Calculated properties

Co(IO3)2 in P21; r²SCAN; net magnetization: 0.26 T
Co5Ni3 in Cmmm; r²SCAN; net magnetization: 1.55 T; spin polarisation P(E_F): -69 %
Y2PtSn2 in C2/m; r²SCAN; net magnetization: 0.027 T; spin polarisation P(E_F): 25 %
NiAu6Zn in P4/mmm; r²SCAN; net magnetization: 0.006 T; spin polarisation P(E_F): -3 %